First-principles data

At the PBEsol on HSE06 geometries level, Cr on Si's site in β-Si3N4 (P63/m) (charge -2, spin 2, about Cs symmetry, nucleus: Si with 4 N at 1.66 to 1.75 Å, 3.01 Å from the atom with the most spin, mean of 2 alike) shows a local spin population from Voronoi analysis of 0.015 electrons.
At the HSE level, Re(i) in c-Si (charge -1, spin 1, about Td symmetry, nucleus: Si with 4 Si at 2.35 to 2.36 Å, 8.17 Å from the atom with the most spin, mean of 12 alike) (remark: sensitive to the k-mesh) shows a local spin population from Voronoi analysis of 0.006 electrons, a s contribution to the site's PAW-sphere spin magnetisation of 0.001 electrons and a PAW-sphere p spin population of the atom of 0.001 electrons.
According to r2SCAN on HSE06 geometries, O(i) in 4H-SiC (P63mc, no. 186) (4H polytype, charge +1, spin 1/2, about Cs symmetry, nucleus: Si with 1 O at 1.76 Å and 3 C at 1.83 to 1.86 Å, 2.55 Å from the atom with the most spin, mean of 2 alike) has a local spin population from Voronoi analysis of 0.007 electrons.
According to r2SCAN on HSE06 geometries, N on O's site next to N on O's site in monoclinic HfO2 (P21/c) (charge -1, spin 1/2, on the O site with 4 Hf at a mean 2.20 Å and the O site with 4 Hf at a mean 2.20 Å, about Ci symmetry, nucleus: O with 4 Hf at 2.14 to 2.26 Å, 2.78 Å from the atom with the most spin, mean of 2 alike) (remark: this charge is never the stable one) has a local spin population from Voronoi analysis of 0.017 electrons.
At the HSE level, the Sn(Ga)-V(Ga) associate in wurtzite GaN (charge -1, spin 1/2, about C1 symmetry, nucleus: Sn with 4 N at 1.96 to 2.11 Å, part of the defect, 4.63 Å from the atom with the most spin) shows a local spin population from Voronoi analysis of 0.000 electrons.
At the HSE level, interstitial H next to interstitial H in hexagonal La2O3 (P-3m1) (charge -1, spin 1/2, about C2 symmetry, nucleus: La with 7 O at 2.35 to 2.87 Å and 1 H at 2.66 Å, 4.78 Å from the atom with the most spin, mean of 2 alike) (remark: this charge is never the stable one) shows a local spin population from Voronoi analysis of 0.003 electrons, a PAW-sphere p spin population of the atom of 0.001 electrons and a N_d↑ − N_d↓ in the atom's PAW sphere of 0.001 electrons.
At the r2SCAN on HSE06 geometries level, H(i) in monoclinic ZrO2 (P21/c, no. 14) (charge 0, spin 1/2, about C1 symmetry, nucleus: Zr with 7 O at 2.05 to 2.29 Å, 3.32 Å from the atom with the most spin) (remark: this charge is never the stable one) shows a local spin population from Voronoi analysis of 0.053 electrons.
At the r2SCAN on HSE06 geometries level, the N(O)-H(i) associate in bixbyite In2O3 (charge +1, spin 1/2, about C1 symmetry, nucleus: O with 4 In at 2.12 to 2.23 Å, 2.89 Å from the atom with the most spin) (remark: this charge is never the stable one) shows a local spin population from Voronoi analysis of 0.043 electrons.
At the PBEsol on HSE06 geometries level, V(Si) in zircon-type HfSiO4 (charge -3, spin 1/2, about Cs symmetry, nucleus: Hf with 8 O at 1.91 to 2.35 Å, 4.5 Å from the atom with the most spin) (remark: this charge is never the stable one) shows a local spin population from Voronoi analysis of 0.003 electrons.
At the HSE level, N(O) in rutile SnO2 (P42/mnm, no. 136) (charge +2, spin 1/2, about C1 symmetry, nucleus: Sn with 6 O at 1.99 to 2.29 Å, 3.3 Å from the atom with the most spin) (remark: this charge is never the stable one) shows a local spin population from Voronoi analysis of 0.007 electrons, a s contribution to the site's PAW-sphere spin magnetisation of 0.002 electrons, a PAW-sphere p spin population of the atom of 0.004 electrons and a N_d↑ − N_d↓ in the atom's PAW sphere of 0.004 electrons.
According to HSE, F on O's site next to a vacancy of O in HfZrO4 (Pc) (polar orthorhombic phase, Hf and Zr in alternate (001) planes, charge 0, spin 1/2, on the O site with 2 Hf and 1 Zr at a mean 2.11 Å and the O site with 2 Hf and 2 Zr at a mean 2.19 Å, about C1 symmetry, nucleus: Zr with 7 O at 2.03 to 2.30 Å, 3.56 Å from the atom with the most spin) has a local spin population from Voronoi analysis of 0.006 electrons, a s contribution to the site's PAW-sphere spin magnetisation of 0.002 electrons and a N_d↑ − N_d↓ in the atom's PAW sphere of 0.004 electrons.
At the HSE level, Cu on Ti's site in rutile TiO2 (P42/mnm) (charge -1, spin 1, about D2h symmetry, nucleus: Ti with 6 O at 1.92 to 2.04 Å, 3.52 Å from the atom with the most spin, mean of 4 alike) shows a local spin population from Voronoi analysis of 0.002 electrons, a PAW-sphere p spin population of the atom of 0.001 electrons and a N_d↑ − N_d↓ in the atom's PAW sphere of 0.001 electrons.
According to r2SCAN on HSE06 geometries, the Al(Si)-B(Si) associate in quartz (SiO2) (P3221, no. 154) (charge -1, spin 1/2, about C1 symmetry, nucleus: Si with 4 O at 1.60 to 1.62 Å, 3.61 Å from the atom with the most spin) (remark: HSE06, which gave the structure, may spread the hole too far) has a local spin population from Voronoi analysis of 0.001 electrons.
According to r2SCAN on HSE06 geometries, Ga(As) in zinc-blende GaAs (charge +1, spin 3/2, about Td symmetry, nucleus: Ga with 4 As at 2.45 to 2.47 Å, 6.21 Å from the atom with the most spin, mean of 12 alike) (remark: the ground state is unsure) has a local spin population from Voronoi analysis of 0.020 electrons.
According to r2SCAN on HSE06 geometries, Se(O) in monoclinic InGaZnO4 (P2/m, no. 10) (Ga and Zn ordered in rows, charge +1, spin 1/2, on the O site with 2 Ga and 2 Zn at a mean 2.03 Å, about Cs symmetry, nucleus: Ga with 3 O at 1.81 to 1.88 Å and 1 Se at 2.33 Å, 2.33 Å from the atom with the most spin, mean of 2 alike) (remark: this charge is never the stable one) has a local spin population from Voronoi analysis of -0.005 electrons.
At the HSE level, the O(N)-V(Al) associate in w-AlN (charge +1, spin 3/2, about Cs symmetry, nucleus: Al with 4 N at 1.87 to 1.88 Å, 1.88 Å from the atom with the most spin, mean of 2 alike, the higher in isotropic coupling's size of 2 such) (remark: a state with opposed spins is lower; the ground state is unsure) shows a local spin population from Voronoi analysis of 0.001 electrons, a s contribution to the site's PAW-sphere spin magnetisation of -0.003 electrons, a PAW-sphere p spin population of the atom of -0.005 electrons and a N_d↑ − N_d↓ in the atom's PAW sphere of 0.005 electrons.
According to HSE, the Si(Zn)-V(Zn) associate in wurtzite ZnO (P63mc, no. 186) (charge +1, spin 1/2, about C1 symmetry, nucleus: Zn with 4 O at 1.97 to 1.98 Å, 3.56 Å from the atom with the most spin) has a local spin population from Voronoi analysis of -0.001 electrons and a N_d↑ − N_d↓ in the atom's PAW sphere of 0.001 electrons.
At the PBEsol on HSE06 geometries level, the V(Ga)-V(P) associate in zinc-blende GaP (F-43m, no. 216) (charge +2, spin 1, about Cs symmetry, nucleus: P with 3 Ga at 2.35 to 2.36 Å, 3.67 Å from the atom with the most spin, mean of 2 alike) shows a local spin population from Voronoi analysis of 0.331 electrons.